First-principles data

crystal; symmetry; case; theory; result
Al2 B2 N1 P3; P3m1, no. 156; -; r2SCAN; volume per atom 13.5 Å³/atom
Mo1 Se4 Ti1; C2/m, no. 12; at the lattice parameters of HfTiSe₄; rev-vdW-DF2; net spin moment 0.13 μ_B/atom
Cd1 Mg1 Se2; I4̄2d, no. 122; -; r2SCAN; calculated smallest valence-to-conduction band gap at the same k-point 2.123 eV
Ga1 Mg7; P6̄m2, no. 187; -; r2SCAN; "density of states within about 0.2 eV of the Fermi energy 0.387 states/eV per atom; isotropic shear modulus μ (Hill approximation) 17.28 GPa; aggregate Young's modulus Y (VRH) 45.74 GPa; C11 62.85 GPa; C12 30.74 GPa; C13 34.19 GPa"